r²SCAN gives orthorhombic Sr2AuScO4 [Imma] a calculated electronic band gap of 2.1 eV. r²SCAN predicts that the (11-20) surface of Tl3InSb2Te2Se4 [P3m1] has a surface energy per unit area of 0.3 J/m^2.